Computed values

With HISS, we obtain for an As dopant on a Si site neighboring a vanadium dopant on a Si site in 4H-carborundum [P6$_3$mc] (first defect on the hexagonal (h) and second on the cubic (k) Si site, net magnetic moment 1 μB when the charge is +1 and 2 μB when it is 0) a configuration-coordinate difference ΔQ between the q = +1 and q = 0 equilibrium geometries of 0.67 amu^½ Å and a max. atomic displacement, +1/0 of 0.07 angstrom.